DFT results

With r2SCAN meta-GGA, we obtain for Ba1 La5 Sn3 (P6$_3$/mcm, No. 193) a site moments (Ba) of 0.13 μB and a site moments (Sn) of -0.07 μB.
With r2SCAN+rVV10, we obtain for Zr2TaTe6 (C2/m) a shear modulus of 21.6 GPa, a Young's modulus of 52.2 GPa, a Poisson ratio of 0.21, a density of 7.05 g/cm³, a hydrostatic bulk modulus of 27.6 GPa and a universal anisotropy index of 1.3.
Calculations on Cu1 Ni2 (I4/mmm, No. 139) with r2SCAN meta-GGA yield a volume of 11 Å³ per atom.
With r2SCAN+rVV10 shifted to the HSE06 gap, we obtain for Cu1 Sc1 Se1 Sr1 Te2 (Cmcm, No. 63) a calculated onset above band gap of 0.50 eV, an onset of direct absorption at 10 per μm of 2.42 eV, a direct absorption at 589 nm of 5.0 per μm and an efficiency of an ideal solar cell 0.5 μm thick by direct absorption of 18.8 %.